First-principles data

BiSbTe3 in R3m was studied in r2SCAN+rVV10, where its exfoliation energy equals 19.2 meV/Å², its depth of a free layer's highest filled level below the vacuum's equals 5.305 eV, its net moment of a free layer equals 0 μB per nm², its computed excess of a free layer's least direct gap over its band gap equals 0.17 eV and its computed excess of a free layer's band gap over the crystal's equals 0.53 eV.
trigonal Ni2Te in P-3m1 was studied in r2SCAN+rVV10, where its exfoliation energy equals 28.32 meV/Å².
monoclinic Ta2VS6 in Cm was studied in r2SCAN+rVV10, where its exfoliation energy equals 21.6 meV/Å².
rhombohedral Na2CaSi4 in R-3m was studied in r2SCAN+rVV10, where its exfoliation energy equals 21.3 meV/Å².